First-principles data

Calculations on CsAuSe₂ (P4/mbm, tetragonal) (at 1.5 GPa) with GW (G0W0@r²SCAN) yield a theoretical VBM–CBM gap of 2.1 eV. Calculations on LiAgCrO₄ (I-4, tetragonal) (+2.4% uniaxial strain along [001]) with GW (G0W0@HSE06) yield a theoretical VBM–CBM gap of 4.7 eV.